DFT results

[the Bethe-Salpeter equation (on r2SCAN's bands)] O3SeSr (Pnma, #62): total oscillator strength f_tot of the first bright exciton = 0.92 per nm³, singlet–triplet energy gap ΔE_ST = 781.5 meV, f_osc (first bright exciton, optimal polarization) = 2.8 per nm³, BSE binding energy of the lowest singlet exciton = 1.246 eV, E(first bright exciton) − E(S_1) = 0.000 meV, energy spacing from the lowest singlet exciton (S_1) to the first nondark one = 0.000 meV
[the Bethe-Salpeter equation (on r2SCAN's bands)] Cl4GaRb (Pnma, #62): total oscillator strength f_tot of the first bright exciton = 0.94 per nm³, singlet–triplet energy gap ΔE_ST = 347.0 meV, f_osc (first bright exciton, optimal polarization) = 2.8 per nm³, BSE binding energy of the lowest singlet exciton = 1.621 eV, E(first bright exciton) − E(S_1) = 295 meV, energy spacing from the lowest singlet exciton (S_1) to the first nondark one = 0.000 meV
[the Bethe-Salpeter equation (on r2SCAN's bands)] F4Pt (Fdd2, #43): total oscillator strength f_tot of the first bright exciton = 0.11 per nm³, singlet–triplet energy gap ΔE_ST = 448.7 meV, f_osc (first bright exciton, optimal polarization) = 0.3 per nm³, BSE binding energy of the lowest singlet exciton = 2.143 eV, splitting between the lowest singlet exciton and the first bright exciton = 245 meV, energy spacing from the lowest singlet exciton (S_1) to the first nondark one = 223 meV
[the Bethe-Salpeter equation (on r2SCAN's bands)] Zn2(SeO3)Cl2 (P21/c): total oscillator strength f_tot of the first bright exciton = 0.38 per nm³, singlet–triplet energy gap ΔE_ST = 718.9 meV, f_osc (first bright exciton, optimal polarization) = 1.1 per nm³, BSE binding energy of the lowest singlet exciton = 1.187 eV, E(first bright exciton) − E(S_1) = 74 meV, energy spacing from the lowest singlet exciton (S_1) to the first nondark one = 25 meV
[the Bethe-Salpeter equation (on r2SCAN's bands)] AgNO3 (R3c, #161): total oscillator strength f_tot of the first bright exciton = 0.14 per nm³, singlet–triplet energy gap ΔE_ST = 326.3 meV, BSE binding energy of the lowest singlet exciton = 1.500 eV, E(first bright exciton) − E(S_1) = 474 meV
[the Bethe-Salpeter equation (on r2SCAN's bands)] Sr2NCl (R-3m): total oscillator strength f_tot of the first bright exciton = 0.39 per nm³, singlet–triplet energy gap ΔE_ST = 38.5 meV, f_osc (first bright exciton, optimal polarization) = 0.6 per nm³, BSE binding energy of the lowest singlet exciton = 0.488 eV, E(first bright exciton) − E(S_1) = 23 meV
[the Bethe-Salpeter equation (on r2SCAN's bands)] ClF2NO2 (P2/m, #10): total oscillator strength f_tot of the first bright exciton = 0.47 per nm³, S_1–T_1 exciton energy gap = 817.2 meV, f_osc (first bright exciton, optimal polarization) = 1.4 per nm³, BSE binding energy of the lowest singlet exciton = 1.604 eV, E(first bright exciton) − E(S_1) = 18 meV
[the Bethe-Salpeter equation (on r2SCAN's bands)] B2Cl8NaRb (R-3m, #166): total oscillator strength f_tot of the first bright exciton = 0.53 per nm³, singlet–triplet energy gap ΔE_ST = 486.5 meV, f_osc (first bright exciton, optimal polarization) = 0.8 per nm³, BSE binding energy of the lowest singlet exciton = 1.651 eV, E(first bright exciton) − E(S_1) = 463 meV
[the Bethe-Salpeter equation (on r2SCAN's bands)] B2InO6Y (R-3, #148): total oscillator strength f_tot of the first bright exciton = 1.75 per nm³, singlet–triplet energy gap ΔE_ST = 146.8 meV, f_osc (first bright exciton, optimal polarization) = 2.6 per nm³, BSE binding energy of the lowest singlet exciton = 0.653 eV, E(first bright exciton) − E(S_1) = 0.000 meV, energy spacing from the lowest singlet exciton (S_1) to the first nondark one = 0.000 meV
[the Bethe-Salpeter equation (on r2SCAN's bands)] ilmenite CdO3Ti (R-3, #148): total oscillator strength f_tot of the first bright exciton = 0.18 per nm³, singlet–triplet energy gap ΔE_ST = 110.8 meV, f_osc (first bright exciton, optimal polarization) = 0.3 per nm³, BSE binding energy of the lowest singlet exciton = 0.577 eV, E(first bright exciton) − E(S_1) = 0.000 meV, energy spacing from the lowest singlet exciton (S_1) to the first nondark one = 0.000 meV
[the Bethe-Salpeter equation (on r2SCAN's bands)] KH4ClF4 (I41/a): total oscillator strength f_tot of the first bright exciton = 1.09 per nm³, singlet–triplet energy gap ΔE_ST = 306.6 meV, f_osc (first bright exciton, optimal polarization) = 3.3 per nm³, BSE binding energy of the lowest singlet exciton = 2.071 eV, E(first bright exciton) − E(S_1) = 0.000 meV, energy spacing from the lowest singlet exciton (S_1) to the first nondark one = 0.000 meV
[the Bethe-Salpeter equation (on r2SCAN's bands)] ClF2GeTl (P2_1/m, #11): total oscillator strength f_tot of the first bright exciton = 1.19 per nm³, singlet–triplet energy gap ΔE_ST = 712.6 meV, BSE binding energy of the lowest singlet exciton = 0.798 eV, E(first bright exciton) − E(S_1) = 0.000 meV
[the Bethe-Salpeter equation (on r2SCAN's bands)] SO2Cl2 (Fdd2): total oscillator strength f_tot of the first bright exciton = 0.40 per nm³, singlet–triplet energy gap ΔE_ST = 592.0 meV, BSE binding energy of the lowest singlet exciton = 2.876 eV, E(first bright exciton) − E(S_1) = 1724 meV
[the Bethe-Salpeter equation (on r2SCAN's bands)] Na4O5W (P-1, #2): total oscillator strength f_tot of the first bright exciton = 0.28 per nm³, singlet–triplet energy gap ΔE_ST = 353.4 meV, f_osc (first bright exciton, optimal polarization) = 0.8 per nm³, BSE binding energy of the lowest singlet exciton = 2.091 eV, E(first bright exciton) − E(S_1) = 436 meV, energy spacing from the lowest singlet exciton (S_1) to the first nondark one = 255 meV
[the Bethe-Salpeter equation (on r2SCAN's bands)] HgC4F6 (P-1): total oscillator strength f_tot of the first bright exciton = 2.77 per nm³, singlet–triplet energy gap ΔE_ST = 1411.8 meV, BSE binding energy of the lowest singlet exciton = 2.106 eV, E(first bright exciton) − E(S_1) = 615 meV
[the Bethe-Salpeter equation (on r2SCAN's bands)] ClKO3 (Pnma, #62): total oscillator strength f_tot of the first bright exciton = 0.74 per nm³, singlet–triplet energy gap ΔE_ST = 1056.1 meV, f_osc (first bright exciton, optimal polarization) = 2.2 per nm³, BSE binding energy of the lowest singlet exciton = 3.340 eV, E(first bright exciton) − E(S_1) = 497 meV, energy spacing from the lowest singlet exciton (S_1) to the first nondark one = 0.000 meV
[the Bethe-Salpeter equation (on r2SCAN's bands)] RbNaTiSe3 (C2/c): total oscillator strength f_tot of the first bright exciton = 0.59 per nm³, f_osc (first bright exciton, optimal polarization) = 1.8 per nm³, BSE binding energy of the lowest singlet exciton = 0.381 eV, E(first bright exciton) − E(S_1) = 0.000 meV, energy spacing from the lowest singlet exciton (S_1) to the first nondark one = 0.000 meV
[the Bethe-Salpeter equation (on r2SCAN's bands)] I3Y (R-3, #148): total oscillator strength f_tot of the first bright exciton = 1.17 per nm³, singlet–triplet energy gap ΔE_ST = 49.3 meV, BSE binding energy of the lowest singlet exciton = 0.704 eV, E(first bright exciton) − E(S_1) = 230 meV
[the Bethe-Salpeter equation (on r2SCAN's bands)] RbMgHF2 (Pmma): total oscillator strength f_tot of the first bright exciton = 3.82 per nm³, singlet–triplet energy gap ΔE_ST = 728.3 meV, f_osc (first bright exciton, optimal polarization) = 11.5 per nm³, BSE binding energy of the lowest singlet exciton = 1.257 eV, E(first bright exciton) − E(S_1) = 0.000 meV, energy spacing from the lowest singlet exciton (S_1) to the first nondark one = 0.000 meV
[the Bethe-Salpeter equation (on r2SCAN's bands)] HB4O5F3 (Pc): total oscillator strength f_tot of the first bright exciton = 0.65 per nm³, singlet–triplet energy gap ΔE_ST = 387.4 meV, f_osc (first bright exciton, optimal polarization) = 1.9 per nm³, BSE binding energy of the lowest singlet exciton = 1.838 eV, E(first bright exciton) − E(S_1) = 62 meV, energy spacing from the lowest singlet exciton (S_1) to the first nondark one = 0.000 meV
[the Bethe-Salpeter equation (on r2SCAN's bands)] Cl3In (P6_3/mmc, #194): total oscillator strength f_tot of the first bright exciton = 0.53 per nm³, singlet–triplet energy gap ΔE_ST = 149.3 meV, f_osc (first bright exciton, optimal polarization) = 0.8 per nm³, BSE binding energy of the lowest singlet exciton = 1.633 eV, splitting between the lowest singlet exciton and the first bright exciton = 926 meV
[the Bethe-Salpeter equation (on r2SCAN's bands)] Y2CBr2 (R-3m): total oscillator strength f_tot of the first bright exciton = 2.15 per nm³, singlet–triplet energy gap ΔE_ST = 30.9 meV, f_osc (first bright exciton, optimal polarization) = 3.2 per nm³, BSE binding energy of the lowest singlet exciton = 0.261 eV, E(first bright exciton) − E(S_1) = 11 meV
[the Bethe-Salpeter equation (on r2SCAN's bands)] AsSeCl (P21/c): total oscillator strength f_tot of the first bright exciton = 0.22 per nm³, singlet–triplet energy gap ΔE_ST = 186.2 meV, f_osc (first bright exciton, optimal polarization) = 0.7 per nm³, BSE binding energy of the lowest singlet exciton = 0.406 eV, E(first bright exciton) − E(S_1) = 0.000 meV
[the Bethe-Salpeter equation (on r2SCAN's bands)] Ge3(PO4)Cl3 (R3): total oscillator strength f_tot of the first bright exciton = 0.61 per nm³, singlet–triplet energy gap ΔE_ST = 834.5 meV, BSE binding energy of the lowest singlet exciton = 0.984 eV, E(first bright exciton) − E(S_1) = 0.000 meV
[the Bethe-Salpeter equation (on r2SCAN's bands)] Br7SeTa3 (P3m1, #156): total oscillator strength f_tot of the first bright exciton = 0.15 per nm³, singlet–triplet energy gap ΔE_ST = 408.1 meV, BSE binding energy of the lowest singlet exciton = 0.573 eV, E(first bright exciton) − E(S_1) = 0.000 meV
[the Bethe-Salpeter equation (on r2SCAN's bands)] Cl4CsIn (P4_2/nmc, #137): total oscillator strength f_tot of the first bright exciton = 0.27 per nm³, singlet–triplet energy gap ΔE_ST = 304.2 meV, f_osc (first bright exciton, optimal polarization) = 0.4 per nm³, BSE binding energy of the lowest singlet exciton = 1.628 eV, E(first bright exciton) − E(S_1) = 50 meV
[the Bethe-Salpeter equation (on r2SCAN's bands)] LiH3As2O7 (C2/m): total oscillator strength f_tot of the first bright exciton = 0.73 per nm³, singlet–triplet energy gap ΔE_ST = 311.9 meV, f_osc (first bright exciton, optimal polarization) = 2.2 per nm³, BSE binding energy of the lowest singlet exciton = 1.408 eV, E(first bright exciton) − E(S_1) = 257 meV, energy spacing from the lowest singlet exciton (S_1) to the first nondark one = 257 meV
[the Bethe-Salpeter equation (on r2SCAN's bands)] Cl6H8N2Pd (Fm-3m, #225): total oscillator strength f_tot of the first bright exciton = 0.14 per nm³, S_1–T_1 exciton energy gap = 317.3 meV, f_osc (first bright exciton, optimal polarization) = 0.1 per nm³, BSE binding energy of the lowest singlet exciton = 1.062 eV, E(first bright exciton) − E(S_1) = 769 meV
[the Bethe-Salpeter equation (on r2SCAN's bands)] Cl3Lu (P6_3/mmc, #194): total oscillator strength f_tot of the first bright exciton = 1.70 per nm³, singlet–triplet energy gap ΔE_ST = 44.9 meV, BSE binding energy of the lowest singlet exciton = 1.239 eV, E(first bright exciton) − E(S_1) = 320 meV
[the Bethe-Salpeter equation (on r2SCAN's bands)] NbOCl3 (P-421m): total oscillator strength f_tot of the first bright exciton = 0.50 per nm³, singlet–triplet energy gap ΔE_ST = 376.4 meV, f_osc (first bright exciton, optimal polarization) = 0.8 per nm³, BSE binding energy of the lowest singlet exciton = 1.765 eV, splitting between the lowest singlet exciton and the first bright exciton = 413 meV
[the Bethe-Salpeter equation (on r2SCAN's bands)] Ge3K2O7 (P4_2/mnm, #136): total oscillator strength f_tot of the first bright exciton = 0.29 per nm³, singlet–triplet energy gap ΔE_ST = 197.3 meV, f_osc (first bright exciton, optimal polarization) = 0.4 per nm³, BSE binding energy of the lowest singlet exciton = 0.971 eV, E(first bright exciton) − E(S_1) = 11 meV, energy spacing from the lowest singlet exciton (S_1) to the first nondark one = 11 meV
[the Bethe-Salpeter equation (on r2SCAN's bands)] ClF4NO (I4cm, #108): total oscillator strength f_tot of the first bright exciton = 0.94 per nm³, S_1–T_1 exciton energy gap = 294.0 meV, f_osc (first bright exciton, optimal polarization) = 1.4 per nm³, BSE binding energy of the lowest singlet exciton = 1.454 eV, E(first bright exciton) − E(S_1) = 0.000 meV